Q: What does transition-state theory on rev-vdW-DF2//r2SCAN+rVV10 give for the reaction [C4H4N]* + Hf(NMe2)4 → NMe2* + [C4H4N]Hf(NMe2)3 (Hf(NMe2)4 = tetrakis(dimethylamido)hafnium) at a full inhibitor layer of pyrrole (bound by pyrrole + OH* → C4H4N* + H2O; 3.3 per nm²), less one molecule per cell, on amorphous HfO2 with 6.7 OH per nm² (1.19 nm² cell, gas at 10 Pa) (remark: not checked against measurements; from a constrained structure, not a true saddle; one patch of a glass that a learned potential made; the products lie above the transition state; with estimated vibrations)?
A: The log10 of the site-normalized net reaction rate in s⁻¹ at 150 °C, with competing channels neglected is -4.3, the log10 of the site-normalized net reaction rate in s⁻¹ at 250 °C, with competing channels neglected is -4.7 and the log10 of the site-normalized net reaction rate in s⁻¹ at 350 °C, with competing channels neglected is -5.0.